Computed values

We ran HSE06-D3(BJ)//r2SCAN+rVV10 on the etch step (*O)2SiF2 + HF(g) + H2O(g) → (*O)SiF3 + *OH + H2O(g) (HF breaking the Si-O back bond, with H2O as the proton's relay; once the site has reacted with 2 HF) on adsorbate-free α-quartz SiO$_{2}$(0001) terminated by siloxane bridges (in-plane cell area of 1.44 nm²) (remark: not checked against measurements; a better way to the gas may need less) and found that its desorption energy of the gaseous product is 0.60 eV.